DFT results

DFT (r2SCAN) run on monoclinic AgZn2Al6 in C2/c, No. 15 finished: unscreened plasma energy of free electrons = 7.07 eV, least unscreened plasma energy over polarisations = 6.46 eV, lowest plasmon = 14.39 eV, plasmonic quality −ε1/ε2 at 633 nm = 1.9, sunlight absorbed by an opaque piece = 12 %, daylight through a 10 nm film = 10 %
DFT (r2SCAN) run on Au2AgIn in Pmmn finished: unscreened plasma energy of free electrons = 8.08 eV, least unscreened plasma energy over polarisations = 7.80 eV, plasmonic quality −ε1/ε2 at 633 nm = 1.1, sunlight absorbed by an opaque piece = 21 %, daylight through a 10 nm film = 28 %, width of hyperbolic range = 0.00 eV
DFT (r2SCAN) run on hexagonal Nb4ZnC2S in P-6m2, No. 187 finished: unscreened plasma energy of free electrons = 4.00 eV, least unscreened plasma energy over polarisations = 3.63 eV, lowest plasmon = 21.35 eV, plasmonic quality −ε1/ε2 at 633 nm = 0.24, sunlight absorbed by an opaque piece = 41 %, daylight through a 10 nm film = 28 %
DFT (r2SCAN) run on tetragonal MgZn12 in I4/mmm, No. 139 finished: unscreened plasma energy of free electrons = 6.78 eV, least unscreened plasma energy over polarisations = 6.38 eV, lowest plasmon = 11.85 eV, plasmonic quality −ε1/ε2 at 633 nm = 1.0, sunlight absorbed by an opaque piece = 18 %, daylight through a 10 nm film = 11 %
DFT (r2SCAN) run on Mg2ZrRh4Ge in P4/mmm finished: unscreened plasma energy of free electrons = 3.37 eV, least unscreened plasma energy over polarisations = 3.26 eV, lowest plasmon = 16.20 eV, sunlight absorbed by an opaque piece = 47 %, daylight through a 10 nm film = 21 %, width of hyperbolic range = 0.00 eV
DFT (r2SCAN) run on epsilon-Cu3Sn in Cmcm, No. 63 finished: unscreened plasma energy of free electrons = 6.57 eV, least unscreened plasma energy over polarisations = 6.12 eV, lowest plasmon = 15.05 eV, sunlight absorbed by an opaque piece = 30 %, daylight through a 10 nm film = 21 %, width of hyperbolic range = 0.00 eV
DFT (r2SCAN) run on monoclinic Ti2TaPd8 in C2/m, No. 12 finished: unscreened plasma energy of free electrons = 3.08 eV, least unscreened plasma energy over polarisations = 2.50 eV, lowest plasmon = 9.95 eV, sunlight absorbed by an opaque piece = 43 %, daylight through a 10 nm film = 16 %, width of hyperbolic range = 0.00 eV
DFT (r2SCAN) run on tetragonal Y2MgAg2 in P4/mbm, No. 127 finished: unscreened plasma energy of free electrons = 4.01 eV, least unscreened plasma energy over polarisations = 3.90 eV, lowest plasmon = 11.31 eV, plasmonic quality −ε1/ε2 at 633 nm = 0.45, sunlight absorbed by an opaque piece = 36 %, daylight through a 10 nm film = 36 %
DFT (r2SCAN) run on orthorhombic Sr2Ir3Sb4 in Fmmm, No. 69 finished: unscreened plasma energy of free electrons = 2.52 eV, least unscreened plasma energy over polarisations = 1.78 eV, lowest plasmon = 14.87 eV, sunlight absorbed by an opaque piece = 52 %, daylight through a 10 nm film = 22 %, width of hyperbolic range = 0.00 eV
DFT (r2SCAN) run on tetragonal Ca4AlSn3 in I4/mcm, No. 140 finished: unscreened plasma energy of free electrons = 2.38 eV, least unscreened plasma energy over polarisations = 1.18 eV, lowest plasmon = 12.21 eV, sunlight absorbed by an opaque piece = 50 %, daylight through a 10 nm film = 21 %, width of hyperbolic range = 0.33 eV
DFT (r2SCAN) run on Ti2Rh3Al in P-3m1 finished: unscreened plasma energy of free electrons = 2.43 eV, lowest plasmon = 13.80 eV, sunlight absorbed by an opaque piece = 47 %, daylight through a 10 nm film = 27 %, width of hyperbolic range = 0.00 eV, mean interband ε2 from 800 to 2500 nm = 32
DFT (r2SCAN) run on hexagonal LaNiAs in P-6m2, No. 187 finished: unscreened plasma energy of free electrons = 2.19 eV, least unscreened plasma energy over polarisations = 1.08 eV, lowest plasmon = 14.06 eV, sunlight absorbed by an opaque piece = 55 %, daylight through a 10 nm film = 33 %, width of hyperbolic range = 0.04 eV
DFT (r2SCAN) run on Mg3NiPd2 in P4/mmm finished: unscreened plasma energy of free electrons = 6.44 eV, least unscreened plasma energy over polarisations = 5.98 eV, lowest plasmon = 12.49 eV, plasmonic quality −ε1/ε2 at 633 nm = 0.89, sunlight absorbed by an opaque piece = 30 %, daylight through a 10 nm film = 38 %
DFT (r2SCAN) run on ScMoGe in P4/nmm finished: unscreened plasma energy of free electrons = 4.13 eV, least unscreened plasma energy over polarisations = 3.32 eV, lowest plasmon = 18.17 eV, plasmonic quality −ε1/ε2 at 633 nm = 0.12, sunlight absorbed by an opaque piece = 41 %, daylight through a 10 nm film = 23 %
DFT (r2SCAN) run on La2Rh3 in Fdd2 finished: unscreened plasma energy of free electrons = 2.08 eV, least unscreened plasma energy over polarisations = 1.61 eV, lowest plasmon = 10.15 eV, sunlight absorbed by an opaque piece = 41 %, daylight through a 10 nm film = 17 %, width of hyperbolic range = 0.00 eV
DFT (r2SCAN) run on tetragonal YbRhIn5 in P4/mmm, No. 123 finished: unscreened plasma energy of free electrons = 4.54 eV, least unscreened plasma energy over polarisations = 4.00 eV, lowest plasmon = 12.11 eV, plasmonic quality −ε1/ε2 at 633 nm = 0.27, sunlight absorbed by an opaque piece = 36 %, daylight through a 10 nm film = 18 %
DFT (r2SCAN) run on tetragonal Ni2PtAu in P4/nmm, No. 129 finished: unscreened plasma energy of free electrons = 5.94 eV, least unscreened plasma energy over polarisations = 5.39 eV, plasmonic quality −ε1/ε2 at 633 nm = 0.71, sunlight absorbed by an opaque piece = 28 %, daylight through a 10 nm film = 24 %, width of hyperbolic range = 0.00 eV
DFT (r2SCAN) run on orthorhombic V3Ru in Cmcm, No. 63 finished: unscreened plasma energy of free electrons = 5.00 eV, least unscreened plasma energy over polarisations = 4.53 eV, lowest plasmon = 10.70 eV, plasmonic quality −ε1/ε2 at 633 nm = 0.06, sunlight absorbed by an opaque piece = 34 %, daylight through a 10 nm film = 13 %
DFT (r2SCAN) run on tetragonal LaAu3Zn4 in P4/mmm, No. 123 finished: unscreened plasma energy of free electrons = 5.61 eV, least unscreened plasma energy over polarisations = 4.65 eV, lowest plasmon = 11.09 eV, plasmonic quality −ε1/ε2 at 633 nm = 1.1, sunlight absorbed by an opaque piece = 26 %, daylight through a 10 nm film = 32 %
DFT (r2SCAN) run on tetragonal V5Mo4Rh in P4/mmm, No. 123 finished: unscreened plasma energy of free electrons = 4.44 eV, least unscreened plasma energy over polarisations = 3.44 eV, lowest plasmon = 11.16 eV, plasmonic quality −ε1/ε2 at 633 nm = 0.23, sunlight absorbed by an opaque piece = 33 %, daylight through a 10 nm film = 16 %
DFT (r2SCAN) run on orthorhombic Ag2Au3Zn6 in Cmmm, No. 65 finished: unscreened plasma energy of free electrons = 6.90 eV, least unscreened plasma energy over polarisations = 6.48 eV, lowest plasmon = 10.10 eV, plasmonic quality −ε1/ε2 at 633 nm = 0.92, sunlight absorbed by an opaque piece = 23 %, daylight through a 10 nm film = 22 %
DFT (r2SCAN) run on triclinic Rh2IrZn9 in P-1, No. 2 finished: unscreened plasma energy of free electrons = 4.34 eV, least unscreened plasma energy over polarisations = 3.93 eV, lowest plasmon = 15.06 eV, plasmonic quality −ε1/ε2 at 633 nm = 0.13, sunlight absorbed by an opaque piece = 40 %, daylight through a 10 nm film = 26 %
DFT (r2SCAN) run on Pd3Al in I4/mcm finished: unscreened plasma energy of free electrons = 4.79 eV, least unscreened plasma energy over polarisations = 4.66 eV, plasmonic quality −ε1/ε2 at 633 nm = 0.14, sunlight absorbed by an opaque piece = 38 %, daylight through a 10 nm film = 19 %, width of hyperbolic range = 0.00 eV
DFT (r2SCAN) run on cubic FeGe2 (iron digermanide) in Fm-3m, No. 225 finished: unscreened plasma energy of free electrons = 3.55 eV, lowest plasmon = 17.95 eV, sunlight absorbed by an opaque piece = 40 %, daylight through a 10 nm film = 19 %, mean interband ε2 from 800 to 2500 nm = 46